{"formula": "zinc telluride (ZnTe)", "sg": "F4̄3m, #216", "case": "interstitial-type Frank partial dislocation, b = 1/3⟨111⟩, line direction ⟨110⟩, stacking fault on (111), lowest-energy core structure found, dislocation dipole array with core separation 22 Å", "xc": "DFT (r2SCAN)", "remark": "not checked against measurements", "shortest Zn-Te bond (at the Zn core) [Å]": 2.58, "longest Zn-Te bond (at the Zn core) [Å]": 2.80, "Zn-Zn bond length (at the Zn core) [Å]": 2.35}